Calculated properties

Task: estimate the r2SCAN result for an O atom (bonded to 1 In, 1 Ga and 1 Zn; 2.97 Å from the defect) at an O vacancy (charge +2; the missing O was bonded to 1 In and 1 Ga; nearest metals In at 2.4 Å, Ga at 2.5 Å, In at 3.0 Å, Ga at 3.3 Å and Zn at 3.3 Å) in low-density amorphous InGaZnO$_4$ (4.75 g/cm³) (remark: such values missed their lab check; a learned potential made the glass; includes a lasting rearrangement of the glass; the sign means little, as η is near 1).
Answer: quadrupole coupling C_Q of ¹⁷O 4.21 MHz and field-gradient asymmetry η 0.91